Formula	Symmetry	Case	Functional	Result
DyAgTe₂	P-42₁m	(100) facet, 3.5 Å slab	PBEsol+SOC	surface energy 0.54 J/m²
Ga₆NPAs₄	Cm	neutral arsenic-site vacancy (V_As) (site 2 of 4), supercell size: 36 atoms, reference: pure elements	r2SCAN+rVV10	formation energy 2.79 eV